Computed values

BaPbTe2 (space group R-3m), (10-11)-oriented surface by r2SCAN+rVV10 => specific surface energy 0.5 J/m²
Ta2Ga5Al (space group P21), (100)-oriented surface by the study of adsorption in HSE06+D4 (starting from r2SCAN+rVV10's structures) => carbon adsorption energy E_ads at the HSE06-D4 level 2.70 eV